[PBEsol ΔSCF on r2SCAN+rVV10 geometries] clean β-Si3N4(0001) surface, surface N atom (bonded to Si, and to S of the adsorbate; 1.1 Å above the adsorbate-free surface's top heavy atom; one of 2 alike) beside reacted SF6 (split into F2S (on N) and 4 × F (on Si)), adsorbed at an areal density of 0.67/nm² (remark: its lab check passed, but had no case like this; the surface is metastable, as it has a lower form; other products may be lower): N 1s BE (vs. E_vac of the adsorbate-free surface, one-point calibration to experiment) = 404.06 eV, N 1s CLS relative to the substrate component = 1.24 eV